Computed values

Q: What does DFT-r2SCAN give for Sr2Mn4PbGe3 in Amm2, #38 (remark: doubtful: it relaxed to a cell whose proportions differ from the given one's by over 8%)?
A: The bulk modulus K is 53 GPa.

Task: estimate the PBEsol+D3(BJ) result for Li2CaTiO4 in I-42m, #121.
Answer: ΘD (elastic) 506.7 K

Q: What does DFT-PBEsol give for ScAgSSe in R3m, #160?
A: The atomic volume is 21.5 Å^3/atom.

Q: What does DFT-PBEsol give for K3Na3Sb2AsH3 in R3 (remark: doubtful)?
A: The orientationally averaged electronic relative permittivity εr,∞ is 6.043 and the long-wavelength index of refraction (isotropic average) is 2.458.